With HSE06 hybrid DFT, we obtain for Te on C's site in C in Fd-3m (charge +2) (remark: from a small supercell, whose images affect the defect strongly) a shortest Te–C distance around Te (×4) of 1.86 Å and a longitudinal force constant Φ$_L$(Te–C) for the 4 C atoms nearest to Te of 35.9 eV/Å².